Computed values

Crystal	Case	Functional	Remark	ε(+1/0) − E_VBM, a-Al2O3 [eV]
V_O + H near the interface of a-Al2O3 on a-SiO2	2.1 Å from interface 1 on the amorphous Al2O3 side	HISS	one site in one model; a metastable level in HSE06; the glass itself may hold the carrier; the same calculation in HSE06 missed its lab check	5.71